Computed values

formula	space group	functional	result
YPdAuSi2	I-4m2	r²SCAN	average partial charge on yttrium by Bader partitioning 1.77 e; average partial charge on palladium by Bader partitioning -0.71 e; average partial charge on gold by Bader partitioning -1.08 e; average partial charge on silicon by Bader partitioning 0.01 e
Na3GaRh2O6	C2/m	r²SCAN	average partial charge on sodium by Bader partitioning 0.87 e; average partial charge on gallium by Bader partitioning 1.91 e; average partial charge on rhodium by Bader partitioning 1.28 e; average partial charge on oxygen by Bader partitioning -1.18 e
Ti2VMn5B2	P4/mbm	r²SCAN	average partial charge on titanium by Bader partitioning 1.36 e; average partial charge on vanadium by Bader partitioning 0.52 e; average partial charge on manganese by Bader partitioning -0.20 e; average partial charge on boron by Bader partitioning -1.13 e
Ba5P2O2	Ima2	r2SCAN+rVV10	average partial charge on barium by Bader partitioning 1.36 e; average partial charge on phosphorus by Bader partitioning -1.92 e; average partial charge on oxygen by Bader partitioning -1.47 e